Simulation summary

Task: estimate the r2SCAN+SOC result for the Zr-Mn-Pt compound ZrMn3Pt12 (P4/mmm, #123).
Answer: MAE per unit volume -0.27 MJ/m³ and magnetocrystalline anisotropy (MCA) -0.14 meV per magnetic atom

Task: estimate the r2SCAN+SOC result for the Mn-Pd-Ag compound Mn2Pd9Ag (P4/mmm, #123).
Answer: orbital moment per Mn atom (M ∥ c) 0.013 μB and Mn orbital moment for magnetization along the a axis 0.014 μB

Task: estimate the r2SCAN+rVV10 result for the In(101)/BiOCl(001) interface.
Answer: interfacial separation 3.27 Å

Task: estimate the HSE06+SOC result for the interface of Al0.0625Ga0.9375N with In0.25Al0.625Ga0.125N, strained to GaN (0001) (remark: the electron barrier from the first layer into the second missed its lab check).
Answer: conduction-band offset (second layer minus the first layer) -0.138 eV

Q: What does HSE06+SOC give for VFe4AlSi2 (R-3m)?
A: The intrinsic σ/τ along the a axis at 900 K is 0.0049 ×10¹⁸ per Ω m s and the intrinsic σ/τ along c at 900 K is 0.00074 ×10¹⁸ per Ω m s.

Q: What does DFT (r2SCAN) give for CaInIrO6 (calcium indium iridium oxide) (P-31c, #163)?
A: The θ_CW is 61 K.

Q: What does r2SCAN+SOC give for MnCr2Se6 (manganese chromium selenide) (C2/m, #12)?
A: The MAE per unit volume is 0.076 MJ/m³ and the magnetocrystalline anisotropy (MCA) is 0.029 meV per magnetic atom.

Task: estimate the DFT (r2SCAN) result for Os-189 Mossbauer data on CsNaOsO4 (cesium sodium osmium oxide) (I-4, #82).
Answer: signed quadrupole coupling constant (QCC) of Os 14.01 mm/s, electric field gradient V_zz at Os 19.7 ×10²¹ V/m² and Os-site field-gradient asymmetry parameter 0.00

Task: estimate the DFT (r2SCAN) result for Ir-193 Mossbauer data on Y-Ir-Au compound Y5Ir2Au (I4/mcm, #140).
Answer: Ir Mössbauer ΔE_Q -2.82 mm/s, electric field gradient V_zz at Ir -17.9 ×10²¹ V/m² and Ir-site field-gradient asymmetry parameter 0.33

Q: What does HSE06+SOC give for positive charge carriers (holes) in Bi2SeS2 (R-3m, #166)?
A: The (S²σ/τ)_max at T = 900 K is 100 ×10¹⁰ W/(m K² s).

Task: estimate the GW (G0W0@r2SCAN) result for C6H4CuN5 (P-1).
Answer: computed direct band gap 3.35 eV, quasiparticle weight at the valence band maximum 0.65, Z(CBM) 0.76, bandgap calculated with spin–orbit coupling (SOC) 3.33 eV and computed smallest direct gap including spin–orbit coupling (SOC) 3.34 eV

Task: estimate the DFT (r2SCAN) result for the Nb-Fe-Pt compound Nb2Fe3Pt (P63/mmc, #194).
Answer: electric field gradient V_zz at Pt 4.15 ×10²¹ V/m² and Pt-site field-gradient asymmetry parameter 0.00